We ran r2SCAN+rVV10 on C9H6Cd2Cl3N7 (P21) and found that its electron mass parallel to the b-axis is 3.3 m₀, its conduction-band effective mass along the bc-plane normal is 5.0 m₀ and its electron effective mass along [001] is 12 m₀. We ran r2SCAN+rVV10 on Np2OF8 (Immm) and found that its electron effective mass m_e* along the a direction is 47 m₀. We ran r2SCAN+U on Fr2RbMnO4 (Imm2) and found that its electron mass parallel to the b-axis is 2.4 m₀, its electron effective mass m_e* along the a direction is 5.6 m₀ and its electron effective mass along [001] is 5.9 m₀. When CaCoO3 (P-1) is calculated with r2SCAN+U, the m_e* (21° from [10−1]) is 14 m₀, the m_e* (12° from [1−11]) is 25 m₀ and the effective electron mass at 20° to the b* axis is 39 m₀. We ran r2SCAN+rVV10 on Sc2S3-type Lu2Se3 and found that its electron mass parallel to the b-axis is 0.34 m₀, its electron effective mass m_e* along the a direction is 0.37 m₀ and its electron effective mass along [001] is 0.39 m₀. We ran r2SCAN+rVV10 on Rb2GdTmS4 (P-3m1) and found that its electron effective mass in the ab plane is 0.63 m₀ and its electron effective mass along [001] is 0.84 m₀. We ran r2SCAN+rVV10 on BaSeS3 (Pnma) and found that its electron mass parallel to the b-axis is 0.42 m₀, its electron effective mass m_e* along the a direction is 0.99 m₀ and its electron effective mass along [001] is 1.2 m₀. We ran r²SCAN on CaH2P4O12 (P21/c) and found that its electron mass 3° off the ab-plane normal is 0.52 m₀, its electron effective mass along a direction 3° from [100] is 0.56 m₀ and its electron mass parallel to the b-axis is 0.59 m₀. We ran r²SCAN on RbScCr2O8 (P-3m1) and found that its electron effective mass in the ab plane is 1.5 m₀ and its electron effective mass along [001] is 4.9 m₀. When In2SiF6 (P-3m1) is calculated with r²SCAN, the electron effective mass in the ab plane is 0.71 m₀ and the electron effective mass along [001] is 0.91 m₀. We ran r²SCAN on CdSbO2I (P21/m) and found that its m_e* (19° from [101]) is 0.29 m₀, its m_e* (13° from [10−1]) is 0.78 m₀ and its electron mass parallel to the b-axis is 0.90 m₀. We ran r2SCAN+rVV10 on CaAu2F12 (P-4m2) and found that its electron effective mass in the ab plane is 1.9 m₀ and its electron effective mass along [001] is 2.0 m₀.